Simulation summary

## GaSiAsSe (R3m), carriers: holes
a thermal average over PBEsol's bands (fitted to HSE06's, with spin-orbit coupling) results
hole conductivity effective mass (HSE06 bands): 0.312 m_0